Computed values

ωB97X-D3(BJ) predicts that the TS for the gas-phase reaction of HfI$_{4}$ with SiH(NH$_{2}$)$_{3}$ to give HfHI$_{3}$ and SiI(NH$_{2}$)$_{3}$ (singlet path; second reactant: a molecular model of a hydride on nitride; surface modeled: silicon nitride) (remark: another of the model's groups binds in the highest saddle, which may lie too low) has a d(Si–I) of the forming bond of 2.48 Å and a Mayer bond index for the forming Si-I bond of 0.94.